First-principles data

crystal, space group, system, theory, result
Cs2AlPu3O12, "C2/m, No. 12", -, r²SCAN+U, 5p orbital population per Cs atom (occupied states) 5.9; DOS-weighted average of E − E_VBM over occupied Cs 5p states -6.69 eV; 3p orbital population per Al atom (occupied states) 0.6; DOS-weighted average of E − E_VBM over occupied Al 3p states -4.42 eV; 6d orbital population per Pu atom (occupied states) 1.6; DOS-weighted average of E − E_VBM over occupied Pu 6d states -3.50 eV
CsRuSe2, C2/c, 99Ru Mössbauer spectrum, r²SCAN+rVV10, "δIS (Ru, rel. to Ru metal) -0.40 mm/s; Ru quadrupole coupling constant -0.95 mm/s; Vzz(Ru) -12.3 ×10²¹ V/m²; Ru-site field-gradient asymmetry parameter 0.07"
TaMoMn4, "F-43m, No. 216", -, r2SCAN, "CIELAB lightness L* 80; color coordinate a* 0.00; CIELAB b* (+ yellow, − blue) 1; C* value in CIELAB color space 1"
Pt6AgIn8, "R-3, No. 148", -, r2SCAN, 5d orbital population per Pt atom (occupied states) 9.1; band center ε_5d − EF of occupied Pt states -3.33 eV; 4d orbital population per Ag atom (occupied states) 9.8; band center ε_4d − EF of occupied Ag states -4.51 eV; 5s orbital population per In atom (occupied states) 1.1; band center ε_5s − EF of occupied In states -6.22 eV
Sr2Cu3Au, Fmmm, -, r2SCAN, "plasma energy 4.56 eV; root-mean-square Fermi velocity 7.31 ×10⁵ m/s; ρ·λ 18.1 ×10⁻¹⁶ Ω m²; ωp,min 3.98 eV; highest plasma frequency ωp in any direction 4.89 eV; product of resistivity and electron mean free path along the most favourable axis 15.7 ×10⁻¹⁶ Ω m²"
ScW4Mo5, "P4/mmm, No. 123", -, r2SCAN, modulus of rigidity 110 GPa; elastic modulus (E) 285 GPa; Poisson ratio (ν) 0.29; ρ 12.9 g/cm³; K 231 GPa; AU 0.23
SrP2, "P21/c, No. 14", -, r2SCAN, bulk modulus divided by modulus of rigidity 1.55; longitudinal speed of sound 4.81 km s⁻¹; shear wave velocity 2.84 km s⁻¹; vm 3.14 km s⁻¹; T_Debye 322 K; minimal lattice thermal conductivity (k_min) 0.69 W/m·K
orthorhombic Li2NiO2, -, -, r²SCAN+U, Bader partial charge averaged over Li sites 0.89 e; Bader partial charge averaged over Ni sites 0.93 e; Bader partial charge averaged over O sites -1.35 e
Rb2K2OsO4, C2/m, -, HSE06, calculated Eg^dir 2.16 eV
Y2Cr4Ga3N3, C2/c, -, r²SCAN shifted to the HSE06 gap, long-wavelength limit of the optical refractive index n∞ 4.62; ε∞ 21.3; refractive index at 589 nm 4.21; birefringence Δn at long wavelengths 0.223; birefringence value (Δn) at λ = 589 nm 0.274; direct optical absorption onset E_onset at 1 μm⁻¹ 1.21 eV
Rb4LiZn3F12, "Im-3m, No. 229", -, r2SCAN, formation energy -2.75 eV/atom
SrPtZn2Sn, Imm2, -, r2SCAN, 5p orbital population per Sn atom (occupied states) 3.6; band center ε_5p − EF of occupied Sn states -2.99 eV
YZr, "Cmcm, No. 63", -, r2SCAN, C11 117 GPa; C12 30.7 GPa; C13 25.4 GPa; C22 102 GPa; C23 35.6 GPa; C33 129 GPa
BaAg2In10, "Fmmm, No. 69", -, r2SCAN, incompressibility 43 GPa
CaFeNiGe2, "I-4m2, No. 119", -, r2SCAN, mean Fe spin moment together with the spin it induces in its surroundings 2.7 Bohr magnetons
Zr6GaSb2, P-62m, -, r2SCAN, 4d orbital population per Zr atom (occupied states) 3.1; band center ε_4d − EF of occupied Zr states -1.62 eV; 4s orbital population per Ga atom (occupied states) 1.1; band center ε_4s − EF of occupied Ga states -6.77 eV; 4p orbital population per Ga atom (occupied states) 2.5; band center ε_4p − EF of occupied Ga states -2.07 eV
AcNiOsO6, P312, -, r²SCAN+U, formation energy -1.95 eV/atom
AsO2, "Pc, No. 7", -, r²SCAN+rVV10, 4s orbital population per As atom (occupied states) 1.0; DOS-weighted average of E − E_VBM over occupied As 4s states -7.67 eV; 4p orbital population per As atom (occupied states) 1.4; DOS-weighted average of E − E_VBM over occupied As 4p states -4.76 eV; 2p orbital population per O atom (occupied states) 4.9; DOS-weighted average of E − E_VBM over occupied O 2p states -3.08 eV
CuFe(NO)(CN)5, "I4mm, No. 107", -, HSE06, largest sphere-integrated Cu moment magnitude 0.79 Bohr magnetons
Lu2MgGe2, "P4/mbm, No. 127", -, r2SCAN, C11 149 GPa; C12 46.6 GPa; C13 51.9 GPa; C33 153 GPa; C44 81.8 GPa; C66 75.2 GPa
PdPtSi, "Pnma, No. 62", -, r2SCAN, Bader volume averaged over Pd sites 15.6 Å³; Bader volume averaged over Pt sites 19.0 Å³; Bader volume averaged over Si sites 8.9 Å³
Sn2ClF3, P21/m, -, r²SCAN+rVV10, valence-band separation Ev1 − Ev2 0.12 eV
RuZn4, "I4/m, No. 87", -, r2SCAN, interband ε2 at 0.5 eV 18; interband ε2 at 0.75 eV 21; interband ε2 at 1 eV 35; interband ε2 at 1.25 eV 41; interband ε2 at 1.5 eV 32; interband ε2 at 2 eV 21
V5Ir4Pt, "P4/mmm, No. 123", -, r2SCAN, 3d orbital population per V atom (occupied states) 3.9; band center ε_3d − EF of occupied V states -2.06 eV; 5d orbital population per Ir atom (occupied states) 7.9; band center ε_5d − EF of occupied Ir states -3.56 eV; 5d orbital population per Pt atom (occupied states) 8.9; band center ε_5d − EF of occupied Pt states -4.26 eV